HSEsol predicts that cesium tetraiodoaluminate (No. 14) has a calculated band-gap energy of 4.29 eV.
r²SCANh gives CdSe$_{2}$Sr (No. 166) a calculated band-gap energy of 2.55 eV.
HSE predicts that FeTe$_{4}$Zn$_{3}$ (No. 115) has a calculated band-gap energy of 2.16 eV.
r²SCAN+D4 predicts that CuBr (P6222) has a calculated band-gap energy of 0.56 eV. As measured, CuBr (γ, cubic, F-43m) has a band gap of 3.08 eV (direct, at low temperature).
r²SCAN predicts that In$_{2}$NaRbTe$_{4}$ (No. 124) has a calculated band-gap energy of 1.16 eV.
r²SCAN gives CsHgInF6 (Pmmm) a calculated band-gap energy of 2.60 eV.
HSE gives As$_{2}$BeMgZn (No. 156) a calculated band-gap energy of 0.96 eV.
HSE gives NaCaSb (P63/mmc) a calculated band-gap energy of 0.55 eV.
GGA-PBE predicts that Cr$_{3}$MnN$_{4}$ (No. 187) (nonmagnetic calculation) has a calculated band-gap energy of 0.00 eV.
r²SCAN gives Al$_{2}$LaLuO$_{6}$ (No. 8) (nonmagnetic calculation) a calculated band-gap energy of 4.98 eV.
r²SCAN+rVV10 predicts that BiGeRbS$_{4}$ (No. 14) has a calculated band-gap energy of 2.11 eV. Measurements on BiGeRbS4 (monoclinic) find a band gap of 2.23 eV.
r²SCAN+U predicts that CoLi$_{2}$NiO$_{4}$ (No. 12) has a calculated band-gap energy of 0.20 eV.
HSE predicts that CdCsLuTe$_{3}$ (No. 63) has a calculated band-gap energy of 2.25 eV.
HSE gives ordered BiGa0.5Al0.5O3 (R3) a calculated band-gap energy of 4.16 eV.
r²SCAN gives Au$_{2}$Si$_{2}$Y (No. 139) a calculated band-gap energy of 0.00 eV.
r²SCAN+rVV10 predicts that F$_{3}$ORu (No. 87) has a calculated band-gap energy of 1.05 eV.